Simulation summary

We ran DFT-r2SCAN on PuMgRuRh (space group F-43m, cubic) and found that its energy of formation is -0.36 eV/atom.
We ran DFT-r2SCAN on Mg2UNb3N6 (space group C2/m, monoclinic) and found that its energy of formation is -1.35 eV/atom.
We ran DFT-r2SCAN on Ti2Co4Ga3 (space group P-3m1, trigonal) and found that its energy of formation is -0.39 eV/atom.
We ran DFT-r2SCAN on TiFePt2 (space group I4/mmm, tetragonal) and found that its energy of formation is -0.78 eV/atom.
We ran DFT-r2SCAN on Sr2In3Ga4Al (space group P-4m2) and found that its energy of formation is -0.39 eV/atom.
When C9H7FO4 (space group P-1) is calculated with r²SCAN+rVV10, the energy of formation is -0.50 eV/atom.
We ran r²SCAN+rVV10 on C11H11N3S2 (space group P-1, triclinic) and found that its energy of formation is -0.02 eV/atom.
When Na2Mn3Br8 (space group R-3m) is calculated with r²SCAN+U+rVV10, the energy of formation is -1.41 eV/atom.
When Pr2Mn3Sb4S12 (space group P-1, triclinic) is calculated with DFT-r2SCAN, the energy of formation is -1.03 eV/atom.
When Zr2In9 (space group P-3m1, trigonal) is calculated with DFT-r2SCAN, the energy of formation is -0.24 eV/atom.
When Pd6Au5Al (space group Immm, orthorhombic) is calculated with DFT-r2SCAN, the energy of formation is -0.29 eV/atom.
When Cu5Au6As (space group Immm) is calculated with DFT-r2SCAN, the energy of formation is 0.03 eV/atom.
When YVO3 (space group Imma, orthorhombic) is calculated with r²SCAN+U, the energy of formation is -3.23 eV/atom.
When MgCuGa (space group Imma, orthorhombic) is calculated with DFT-r2SCAN, the energy of formation is -0.20 eV/atom.
We ran r²SCAN+rVV10 on Tl3CeAc2Te6 (space group C2/m, monoclinic) and found that its energy of formation is -1.30 eV/atom.
We ran DFT-r2SCAN on Ca2C (space group P4/mmm, tetragonal) and found that its energy of formation is -0.07 eV/atom.